BiSb3O8 (C2) / r²SCAN / ⟨ε∞⟩ 4.889 / orientationally averaged refractive index in the long-wavelength limit 2.211
rhombohedral K1 Mg4 Sb3 (R-3m) / PBEsol (remark: doubtful) / ⟨ε∞⟩ 9.294 / directionally averaged lattice thermal conductivity κL at 300 K 2.287 W/m-K / κ_lat ⊥ c at 300 K 2.840 W/m-K / phonon thermal conductivity along the c-axis at 300 K 1.182 W/m-K / mean phonon thermal conductivity κph at 300 K, excluding phonon-isotope scattering 2.303 W/m-K / orientationally averaged refractive index in the long-wavelength limit 3.049
orthorhombic K2 Li1 Na1 S1 Se1 (Pmm2) / PBEsol / ⟨ε∞⟩ 3.832 / orientationally averaged refractive index in the long-wavelength limit 1.958
orthorhombic Ba1 S1 Se3 Sr3 (Pmmm) / r²SCAN+D3(BJ)-ATM / ⟨ε∞⟩ 4.651 / orientationally averaged refractive index in the long-wavelength limit 2.156
tetragonal Cs4 Cu1 K1 O2 Se1 (P4/mmm) / PBEsol (remark: doubtful) / ⟨ε∞⟩ 3.661 / orientationally averaged refractive index in the long-wavelength limit 1.913
trigonal Cl2 Fr3 H1 (P-3m1) / r²SCAN+D3(BJ)-ATM / ⟨ε∞⟩ 2.595 / orientationally averaged refractive index in the long-wavelength limit 1.611 / birefringence Δn (ne − no) 0.000
Zn2SiO4 (I-42d), at 9 GPa / PBEsol+D3(BJ) / ⟨ε∞⟩ 3.434 / orientationally averaged refractive index in the long-wavelength limit 1.853 / birefringence Δn (ne − no) -0.021 [expt.: Zn2SiO4 (willemite, R-3) at ambient pressure: refractive index = 1.691 (at 589 nm), size of the birefringence = 0.03 (at 589 nm)]
monoclinic Ga2 S1 Se1 Te1 (Cm) / PBEsol (remark: doubtful) / ⟨ε∞⟩ 8.838 / directionally averaged lattice thermal conductivity κL at 300 K 4.556 W/m-K / mean phonon thermal conductivity κph at 300 K, excluding phonon-isotope scattering 4.652 W/m-K / orientationally averaged refractive index in the long-wavelength limit 2.973